Compound	Symmetry	Functional	Remark	Most negative phonon frequency [cm-1]	ω<sub>max</sub> [cm-1]	Highest long-wavelength LO phonon frequency ω<sub>LO</sub> [cm-1]
SrCu2SiS4	I222	DFT-r2SCAN	has imaginary modes	-58	534	534